DFT results

formula, system, method, result
wurtzite gallium mononitride, "defect pair of silicon on the gallium site and a nitrogen interstitial (Si_Ga–N_i), charge +1, Cs symmetry, local vibrational mode: the 11th highest of 11, in a phonon gap", DFT (r2SCAN), fraction of the mode's kinetic energy localized on the defect's Si atom 0.20; squared amplitude of the normalised mass-weighted eigenvector on a nearby Ga atom (highest value among 3 such atoms) 0.13; normalised kinetic energy distribution (KED) weight in the mode for a neighbouring N atom 1.35 Å away from the defect's N 0.13; mode kinetic energy fraction on the 2nd-largest contributor of 3 nearby Ga atoms 0.12; fraction of the mode's kinetic energy localized on the defect's N atom 0.10; fraction of the mode's kinetic energy on a nearby Ga atom (3rd largest contribution among 3 such atoms) 0.07
4H-carborundum, "defect pair of a carbon-on-silicon antisite defect and scandium on the silicon site (C_Si–Sc_Si), 4H polytype, charge -1, C1 symmetry, local vibrational mode: the 2nd highest of 5, mostly of atoms other than the defect's C, in a phonon gap", DFT (r2SCAN), kinetic-energy fraction of the mode carried by the higher-contributing of 2 C atoms 1.71 Å from the defect's C 0.21; modal kinetic energy fraction (one C at 1.65 Å from the defect C) 0.20; fraction of the mode's kinetic energy on a C atom 1.71 Å from the defect C (smaller fraction of 2 such atoms) 0.06